Simulation summary

With r²SCAN+rVV10, we obtain for Fm-3m Mg2Si(110) on Ia-3 Dy2O3(110) a work per unit area to separate the interface into two free surfaces of 1.24 J/m2, a closest atomic contact across the interface of 1.99 Å and an interface dipole (ID) of 2.29 eV.

Calculations on I4/mmm Bi2O2Se(101) on I4/mmm SnF4(001) with r²SCAN+rVV10 yield a work per unit area to separate the interface into two free surfaces of 0.30 J/m2, a closest atomic contact across the interface of 2.86 Å and an interface dipole (ID) of -2.51 eV.

Calculations on Pnma GeSe(100) on P21/m TiS3(001) with r²SCAN+rVV10 with HSE06 band edges yield a VBO (GeSe relative to TiS3) of 0.61 eV and a CBO (GeSe relative to TiS3) of 0.86 eV.

With dielectric-dependent PBE0, we obtain for the P0.6Zr0.4O2.3/single-layer WS2 interface (remark: a learned potential made the glass; this method failed its lab check) a theoretical insulator band gap of 7.580 eV.